Computed values

| Crystal | Space group | Case | Theory | Remark | Result |
|---|---|---|---|---|---|
| Si vacancy near the interface of SiO2 on the (0001) and (000-1) faces of 4H-SiC | - | 3.2 Å into the 4H-SiC from interface 1, the Si face, (0001), of 4H-SiC against SiO2, at a site bonded to 4 C | r2SCAN | one site in one model; a metastable level in HSE06; the defect moves or rebonds away from this site; the same calculation in HSE06 missed its lab check | E(+1/0) − E_V in terms of the 4H-SiC valence band edge 1.60 eV; E(0/-1) − E_V in terms of the 4H-SiC valence band edge 0.83 eV |
| pristine RuAl (110) facet | - | Cl atom (bonded to W) of intact adsorbed WOCl4, coverage 1.00 per nm² | r2SCAN on r2SCAN+rVV10 geometries | at best metastable, as a reacted form is lower; a charge-transfer final state, so the main line may lie higher | Bader charge on Cl in the core-hole state, including the charge of the hole 0.03 e; gain in QTAIM electron population of the adsorbate due to the core hole (exaggerates the charge transfer) 0.88 |
| wurtzite AlN containing 4.17 at.% scandium relative to total cations | - | stress-free, one quasi-random Al46Sc2N48 cell | PBEsol | - | κ_⊥ (static, perpendicular to c, fixed strain) 8.48; static k value along c at fixed strain 10.19 |
| B1 N1 | No. 216 | Fe_B, charge +1 | r2SCAN | - | Fe–N distance to the 4 nearest N neighbors 1.74 Å; longitudinal force constant Φ_L(Fe–N) for the 4 N atoms nearest to Fe 23.9 eV/Å² |